amorphous Si42C10O64 cell representing H-free SiOC with 9 at.% C, reaction Si-O + H2 → Si-H + H-O of one molecule with one Si-O bond, at one Si–O–Si linkage of 125°, 1.7 Å breaking bond selected for a low-energy saddle point, target Si bonded to 3 O and 1 C, leaving O to 2 Si
functional: rev-vdW-DF2 on r2SCAN+rVV10 geometries
remark: not checked against measurements; the glass is a bond-switching model
reactant complex energy with respect to the isolated molecule and the empty glass: -0.14 eV

a-SiCN:H with 39 at.% H (modeled as Si36N22C28H54), reaction Si-H + HBr → Si-Br + H2 of one molecule with one Si-H bond, local environment of one 1.5 Å bond selected for an energetically low transition state: target Si linked to 1 H, 1 N and 2 C, outgoing H to 1 Si
functional: PBE0-D3(BJ) on r2SCAN+rVV10 geometries
remark: not checked against measurements; the glass is a bond-switching model
reactant complex energy with respect to the isolated molecule and the empty glass: -0.42 eV

Si32C16O48H32 supercell representing OSG (SiCOH) with one CH2 bridge per three oxygen bridges, reaction Si-C + H2O → Si-OH + H-C of one molecule with one Si-C bond, one bond chosen as representative, 1.86 Å long, coordination 2 O + 2 C at the attacked Si and 2 H + 2 Si at the leaving C, angles to the bond at that C 108°, 110°, 118°
functional: r2SCAN+rVV10
remark: not checked against measurements; the glass is a bond-switching model
reactant complex energy with respect to the isolated molecule and the empty glass: -0.57 eV

amorphous SiO2 with one OH group to six Si (modelled as Si36O75H6), reaction Si-O + H2O → Si-OH + H-O of one molecule with one Si-O bond, at one 1.62 Å bond picked for a low product, with the attacked Si bonded to 4 O, and the leaving O to 2 Si at an angle of 152° to the bond
functional: PBE0-D3(BJ) on r2SCAN+rVV10 geometries
remark: not checked against measurements; the glass is a bond-switching model
reactant complex energy with respect to the isolated molecule and the empty glass: -0.72 eV

amorphous SiBCN (hydrogen content 8 at.%, cell composition Si28B24N54C8H10), reaction B-N + H2O → B-OH + H-N of one molecule with one B-N bond, at a 1.49 Å bond chosen as representative, where the B under attack is bound to 2 N and 1 C and the departing N to 1 B and 2 Si, that N having back bonds at 104° and 129° to the bond
functional: rev-vdW-DF2 on r2SCAN+rVV10 geometries
remark: not checked against measurements; the glass is a bond-switching model; this glass's gap and easiest reactions may be those of defects
reactant complex energy with respect to the isolated molecule and the empty glass: -0.71 eV

organosilica glass (SiCOH) with Si:CH3 = 3:2 (model composition Si27C18O45H54), reaction Si-CH3 + H2O → Si-OH + CH4 of one molecule with one Si-CH3 bond, one bond chosen as representative, 1.84 Å long, coordination 3 O + 1 C at the attacked Si and 3 H + 1 Si at the leaving C, angles to the bond at that C 109°, 110°, 113°
functional: r2SCAN on r2SCAN+rVV10 geometries
remark: not checked against measurements; the glass is a bond-switching model
reactant complex energy with respect to the isolated molecule and the empty glass: -0.24 eV

a-SiC:H (42 at.% H, Si40C44H60), reaction Si-H + H2O → Si-OH + H2 of one molecule with one Si-H bond, for one 1.49 Å bond picked to give a low-energy transition state, where H bonded to 1 Si is displaced from a four-coordinate Si (H at 1.49 Å, C at 1.86, 1.90 and 1.92 Å)
functional: rev-vdW-DF2 on r2SCAN+rVV10 geometries
remark: not checked against measurements; the glass is a bond-switching model
reactant complex energy with respect to the isolated molecule and the empty glass: -0.36 eV

ZrO2 glass, reaction Zr-O + H2 → Zr-H + H-O of one molecule with one Zr-O bond, local geometry of one site picked for a low-energy final state: 2.16 Å bond from the attacked Zr (6 O ligands) to the leaving O (bound to 3 Zr, angles to the bond 101° and 102°)
functional: PBE0-D3(BJ) on r2SCAN+rVV10 geometries
remark: not checked against measurements; a learned potential made the glass; other bonds change too; the search is unsure in glasses with a metal; includes a lasting rearrangement of the glass
reactant complex energy with respect to the isolated molecule and the empty glass: 0.94 eV

glassy phosphosilicate network of composition Si32P4O74 with 0.125 P atoms per Si, reaction Si-O + H2O → Si-OH + H-O of one molecule with one Si-O bond, one typical bond, r = 1.62 Å, θ(Si–O–Si) = 137°, nearest neighbors of attacked Si: 4 O, of leaving O: 2 Si
functional: r2SCAN+rVV10
remark: not checked against measurements; the glass is a bond-switching model; includes a lasting rearrangement of the glass
reactant complex energy with respect to the isolated molecule and the empty glass: -0.49 eV

OSG (SiCOH) with one methyl group per three Si atoms (modeled as Si30C10O55H30), reaction Si-O + H2O → Si-OH + H-O of one molecule with one Si-O bond, one typical bond, r = 1.6 Å, θ(Si–O–Si) = 164°, nearest neighbors of attacked Si: 4 O, of leaving O: 2 Si
functional: r2SCAN on r2SCAN+rVV10 geometries
remark: not checked against measurements; the glass is a bond-switching model
reactant complex energy with respect to the isolated molecule and the empty glass: -0.23 eV

amorphous Si:H at 10 at.% H concentration (cell composition H12Si108), reaction Si-Si + H2O → Si-OH + H-Si of one molecule with one Si-Si bond, scission of a representative 2.34 Å Si–Si bond, attacked end attached to 4 Si, leaving end to 4 Si at 106°, 106° and 109° relative to the scissile bond
functional: r2SCAN+rVV10
remark: not checked against measurements; a learned potential made the glass; some cells of the glass have a lower form
reactant complex energy with respect to the isolated molecule and the empty glass: 1.07 eV

Si2N2O glass, reaction Si-N + NH3 → Si-NH2 + H-N of one molecule with one Si-N bond, one reaction site chosen for its low-lying saddle point, scissile bond 1.76 Å, target Si with a first shell of 2 O and 2 N, leaving N shared by 3 Si at 116° and 130° to the scissile bond
functional: rev-vdW-DF2 on r2SCAN+rVV10 geometries
remark: not checked against measurements; a learned potential made the glass
reactant complex energy with respect to the isolated molecule and the empty glass: 0.03 eV

Zr2Al2O7 glass, reaction Al-O + H2O → Al-OH + H-O of one molecule with one Al-O bond, at a representative 1.81 Å Al–O bond, with the attacked Al coordinated by 5 O, and the leaving O by 1 Al and 2 Zr at 112° and 133° to that bond
functional: r2SCAN on r2SCAN+rVV10 geometries
remark: not checked against measurements; a learned potential made the glass; other bonds change too; the search is unsure in glasses with a metal
reactant complex energy with respect to the isolated molecule and the empty glass: 0.96 eV

a-SiOₓ (x = 1.75, Si40O70 model), reaction Si-Si + HF → Si-F + H-Si of one molecule with one Si-Si bond, selected typical bond: 2.38 Å, target Si coordination: 3 O and 1 Si, leaving Si coordination: 3 O and 1 Si, angles to the bond at the leaving atom: 109°, 110°, 117°
functional: r2SCAN on r2SCAN+rVV10 geometries
remark: not checked against measurements; the glass is a bond-switching model
reactant complex energy with respect to the isolated molecule and the empty glass: -0.26 eV

GeS2 glass, reaction S-S + HF → S-F + H-S of one molecule with one S-S bond, at one 2.02 Å bond picked for a low product and as typical, with the attacked S bonded to 1 S and 1 Ge, and the leaving S to 1 S and 1 Ge at an angle of 105° to the bond
functional: rev-vdW-DF2 on r2SCAN+rVV10 geometries
remark: not checked against measurements; a learned potential made the glass
reactant complex energy with respect to the isolated molecule and the empty glass: -0.36 eV

a-SiCN:H with 21 at.% H (modeled as Si46N32C26H28), reaction Si-N + H2O → Si-OH + H-N of one molecule with one Si-N bond, for a single 1.84 Å bond selected for its low transition-state energy, attacked Si coordinated by 1 N and 3 C, leaving N by 3 Si at 84° and 132° to that bond
functional: PBE0-D3(BJ) on r2SCAN+rVV10 geometries
remark: not checked against measurements; the glass is a bond-switching model; this glass's gap and easiest reactions may be those of defects
reactant complex energy with respect to the isolated molecule and the empty glass: -0.44 eV

Ta2O5 glass, reaction Ta-O + NH3 → Ta-NH2 + H-O of one molecule with one Ta-O bond, for one 2.04 Å Ta–O bond chosen for its low-energy transition state, attacked Ta coordinated by 6 O, leaving O by 2 Ta, Ta–O–Ta angle 159°
functional: rev-vdW-DF2 on r2SCAN+rVV10 geometries
remark: not checked against measurements; a learned potential made the glass; other bonds change too; the search is unsure in glasses with a metal; includes a lasting rearrangement of the glass
reactant complex energy with respect to the isolated molecule and the empty glass: -0.51 eV

Si-rich hydrogenated amorphous silicon nitride (a-SiN:H, 13 at.% H, Si52N56H16 supercell), reaction Si-N + H2O → Si-OH + H-N of one molecule with one Si-N bond, at one 1.81 Å bond picked for a low product, with the attacked Si bonded to 1 H, 2 N and 1 Si, and the leaving N to 3 Si at angles of 107° and 133° to the bond
functional: r2SCAN+rVV10
remark: not checked against measurements; the glass is a bond-switching model; includes a lasting rearrangement of the glass
reactant complex energy with respect to the isolated molecule and the empty glass: -0.41 eV

a-SiN:H with 20 at.% H (Si44N62H26 model), reaction Si-H + H2 → Si-H + H2 of one molecule with one Si-H bond, for a single site chosen for its low-energy transition state, bond length 1.48 Å, the Si under attack bound to 1 H and 3 N and the departing H to 1 Si
functional: rev-vdW-DF2 on r2SCAN+rVV10 geometries
remark: not checked against measurements; the glass is a bond-switching model
reactant complex energy with respect to the isolated molecule and the empty glass: -0.19 eV

amorphous carbon-doped silicon oxide (SiCOH) with a methyl/Si molar ratio of unity (represented by Si22C22O33H66), reaction Si-O + HCl → Si-Cl + H-O of one molecule with one Si-O bond, one typical bond, r = 1.63 Å, θ(Si–O–Si) = 145°, nearest neighbors of attacked Si: 3 O and 1 C, of leaving O: 2 Si
functional: r2SCAN+rVV10
remark: not checked against measurements; the glass is a bond-switching model
reactant complex energy with respect to the isolated molecule and the empty glass: -0.49 eV

CaMgSi2O6 glass, reaction Si-O + H2O → Si-OH + H-O of one molecule with one Si-O bond, at a representative 1.62 Å Si–O bond, with the attacked Si coordinated by 4 O, and the leaving O by 1 Si and 2 Ca at 94° and 108° to that bond
functional: PBE0-D3(BJ) on r2SCAN+rVV10 geometries
remark: not checked against measurements; a learned potential made the glass; other bonds change too; the search is unsure in glasses with a metal
reactant complex energy with respect to the isolated molecule and the empty glass: -0.08 eV

low-density a-SiO2, reaction Si-O + H2O → Si-OH + H-O of one molecule with one Si-O bond, one typical bond, r = 1.63 Å, θ(Si–O–Si) = 136°, nearest neighbors of attacked Si: 4 O, of leaving O: 2 Si
functional: rev-vdW-DF2 on r2SCAN+rVV10 geometries
remark: not checked against measurements; the glass is a bond-switching model
reactant complex energy with respect to the isolated molecule and the empty glass: -0.02 eV

Si3N4 glass, reaction Si-N + NH3 → Si-NH2 + H-N of one molecule with one Si-N bond, local geometry of one site picked for low-energy transition and final states: 1.65 Å bond from the attacked Si (4 N ligands) to the leaving N (bound to 3 Si, angles to the bond 118° and 132°)
functional: PBE0-D3(BJ) on r2SCAN+rVV10 geometries
remark: not checked against measurements; a learned potential made the glass
reactant complex energy with respect to the isolated molecule and the empty glass: -0.92 eV

HfSiO4 glass, reaction Hf-O + H2O → Hf-OH + H-O of one molecule with one Hf-O bond, for cleavage of one 2.1 Å bond selected for a low transition-state energy, where the attacked Hf has 5 O neighbors and the departing O has 3 Hf neighbors, with angles of 97° and 108° to the bond at that O
functional: r2SCAN+rVV10
remark: not checked against measurements; a learned potential made the glass; the search is unsure in glasses with a metal
reactant complex energy with respect to the isolated molecule and the empty glass: -1.27 eV